Calculated properties

C₅H₅CuIN₃O [C2/c, no. 15] by r2SCAN+rVV10 → formation energy per atom -0.18 eV atom⁻¹
Ba2RhAg [Amm2] by r2SCAN → CIELAB lightness 76, CIELAB red-green coordinate a* 2, CIELAB b* 0.00, C* 2
C₇H₉NO₄S [P1̄, no. 2] by r2SCAN+rVV10 shifted to the HSE06 gap → direct absorption edge (α = 1 μm⁻¹) 4.76 eV, calculated absorption onset relative to the band gap 0.08 eV, direct absorption edge (α = 10 μm⁻¹) 4.88 eV, α_dir(589 nm) 0.00 per μm, η_max of an ideal 0.5 μm thick solar cell (direct transitions only) 0.0 %
CaLaRhPd [Amm2, no. 38] by r2SCAN → elastic tensor component C11 99.4 GPa, elastic tensor component C12 59.2 GPa, elastic tensor component C13 56.5 GPa, elastic tensor component C22 105 GPa, elastic tensor component C23 42.3 GPa, elastic tensor component C33 89.0 GPa
BaVMo₂O₈ [P3̄m1, no. 164] by r2SCAN+U → barium 5p occupation number per atom 5.9, Ba 5p-band center vs. VBM (occupied states) -13.57 eV, vanadium 3d occupation number per atom 3.3, V 3d-band center vs. VBM (occupied states) -1.58 eV, molybdenum 4d occupation number per atom 3.4, Mo 4d-band center vs. VBM (occupied states) -6.73 eV
AgAlCl₅ [C2/c, no. 15] by r2SCAN+rVV10 → magnetic moment per atom 0.00 μB/atom
AuSc₃N₂ [P6₃/mmc, no. 194] by r2SCAN → calculated SOC-corrected band gap 0.00 eV
Cu₂Te₂O₅Cl₂ [P4̄, no. 81] by r2SCAN+U → zz component of the Cl electric-field-gradient tensor in its principal axis system 11.7 ×10²¹ V/m², asymmetry parameter of the electric field gradient at Cl 0.27, magnitude of CQ(Cl) 23.1 MHz, highest NQR transition frequency for Cl 11.7 MHz